Simulation summary

compound & symmetry & method & result \\
\hline
TaTeSe & P21/m & r²SCAN+rVV10 & Vzz at the Ta nucleus -17.9 ×10²¹ V/m²; Ta quadrupolar asymmetry parameter ηQ 0.02; unsigned quadrupole coupling constant (QCC) of Ta 1368 MHz; highest nuclear quadrupole resonance frequency of tantalum 293 MHz; Vzz at the Te nucleus 9.28 ×10²¹ V/m²; Te quadrupolar asymmetry parameter ηQ 0.95 \\
Mg2NiZn2 & Ibam & DFT-r2SCAN & Vzz at the Mg nucleus -1.10 ×10²¹ V/m²; Mg quadrupolar asymmetry parameter ηQ 0.50; unsigned quadrupole coupling constant (QCC) of Mg 5.28 MHz; highest nuclear quadrupole resonance frequency of magnesium 1.52 MHz; Vzz at the Ni nucleus -4.29 ×10²¹ V/m²; Ni quadrupolar asymmetry parameter ηQ 0.30 \\
Ba2Ag4Zn3Ga & P-4m2 & DFT-r2SCAN & Vzz at the Ba nucleus 2.13 ×10²¹ V/m²; Ba quadrupolar asymmetry parameter ηQ 0.86; unsigned quadrupole coupling constant (QCC) of Ba 12.2 MHz; highest nuclear quadrupole resonance frequency of barium 6.79 MHz; Vzz at the Ga nucleus -1.50 ×10²¹ V/m²; Ga quadrupolar asymmetry parameter ηQ 0.00 \\
FrLi(NH2)2 & P6_222 & DFT-r2SCAN & Vzz at the Fr nucleus 28.3 ×10²¹ V/m²; Fr quadrupolar asymmetry parameter ηQ 0.25; Vzz at the Li nucleus 0.158 ×10²¹ V/m²; Li quadrupolar asymmetry parameter ηQ 0.62; unsigned quadrupole coupling constant (QCC) of Li 0.152 MHz; highest nuclear quadrupole resonance frequency of lithium 0.081 MHz \\
NaAgPuCl5 & C2/c & r²SCAN+U & Vzz at the Na nucleus 0.94 ×10²¹ V/m²; Na quadrupolar asymmetry parameter ηQ 0.97; unsigned quadrupole coupling constant (QCC) of Na 2.36 MHz; highest nuclear quadrupole resonance frequency of sodium 1.35 MHz; Vzz at the Ag nucleus 3.12 ×10²¹ V/m²; Ag quadrupolar asymmetry parameter ηQ 0.20 \\
cubic Laves phase CaRh2 & - & DFT-r2SCAN & Vzz at the Ca nucleus 0.00 ×10²¹ V/m²; Vzz at the Rh nucleus -0.04 ×10²¹ V/m² \\
Ba3ScZn4 & P4/mmm & DFT-r2SCAN & Vzz at the Sc nucleus 3.65 ×10²¹ V/m²; Sc quadrupolar asymmetry parameter ηQ 0.00; unsigned quadrupole coupling constant (QCC) of Sc 19.4 MHz; highest nuclear quadrupole resonance frequency of scandium 4.16 MHz \\
Ba12Ag6In & Im-3 & DFT-r2SCAN & Vzz at the In nucleus 0.00 ×10²¹ V/m² \\
NbPt6In & P4/mmm & DFT-r2SCAN & Vzz at the Nb nucleus 0.12 ×10²¹ V/m²; Nb quadrupolar asymmetry parameter ηQ 0.00; unsigned quadrupole coupling constant (QCC) of Nb 0.908 MHz; highest nuclear quadrupole resonance frequency of niobium 0.151 MHz; Vzz at the In nucleus 2.70 ×10²¹ V/m²; In quadrupolar asymmetry parameter ηQ 0.00 \\
Ag2ZnAl3 & P6_3/mmc & DFT-r2SCAN & Vzz at the Ag nucleus -2.83 ×10²¹ V/m²; Ag quadrupolar asymmetry parameter ηQ 0.00; Vzz at the Zn nucleus -5.54 ×10²¹ V/m²; Zn quadrupolar asymmetry parameter ηQ 0.00; unsigned quadrupole coupling constant (QCC) of Zn 16.3 MHz; highest nuclear quadrupole resonance frequency of zinc 4.90 MHz \\
Rb3LiCu2F9 & P-3m1 & DFT-r2SCAN & Vzz at the Li nucleus -0.106 ×10²¹ V/m²; Li quadrupolar asymmetry parameter ηQ 0.25; unsigned quadrupole coupling constant (QCC) of Li 0.103 MHz; highest nuclear quadrupole resonance frequency of lithium 0.052 MHz; Vzz at the Cu nucleus -13.4 ×10²¹ V/m²; Cu quadrupolar asymmetry parameter ηQ 0.03 \\
YNb2Si2 & I4/mmm & DFT-r2SCAN & Vzz at the Y nucleus -6.41 ×10²¹ V/m²; Y quadrupolar asymmetry parameter ηQ 0.00; Vzz at the Nb nucleus 2.12 ×10²¹ V/m²; Nb quadrupolar asymmetry parameter ηQ 0.00; unsigned quadrupole coupling constant (QCC) of Nb 16.4 MHz; highest nuclear quadrupole resonance frequency of niobium 2.74 MHz \\
Cu2V3Sb(PO4)6 & P1 & r²SCAN+U & Vzz at the Sb nucleus 2.65 ×10²¹ V/m²; Sb quadrupolar asymmetry parameter ηQ 0.80; unsigned quadrupole coupling constant (QCC) of Sb 34.7 MHz; highest nuclear quadrupole resonance frequency of antimony 9.50 MHz \\
Dy2Ni2Al & Immm & DFT-r2SCAN & Vzz at the Ni nucleus 5.09 ×10²¹ V/m²; Ni quadrupolar asymmetry parameter ηQ 0.08; unsigned quadrupole coupling constant (QCC) of Ni 20.0 MHz; highest nuclear quadrupole resonance frequency of nickel 9.99 MHz; Vzz at the Al nucleus 1.96 ×10²¹ V/m²; Al quadrupolar asymmetry parameter ηQ 0.62 \\
Ca2PtGa6 & P-3m1 & DFT-r2SCAN & Vzz at the Ca nucleus 1.47 ×10²¹ V/m²; Ca quadrupolar asymmetry parameter ηQ 0.00; unsigned quadrupole coupling constant (QCC) of Ca 1.45 MHz; highest nuclear quadrupole resonance frequency of calcium 0.310 MHz; Vzz at the Ga nucleus -5.64 ×10²¹ V/m²; Ga quadrupolar asymmetry parameter ηQ 0.33 \\
ZnSiAsP & I2_12_12_1 & DFT-r2SCAN & Vzz at the Zn nucleus -1.33 ×10²¹ V/m²; Zn quadrupolar asymmetry parameter ηQ 0.88; unsigned quadrupole coupling constant (QCC) of Zn 3.93 MHz; highest nuclear quadrupole resonance frequency of zinc 1.06 MHz; Vzz at the Si nucleus 0.016 ×10²¹ V/m²; Si quadrupolar asymmetry parameter ηQ 0.39 \\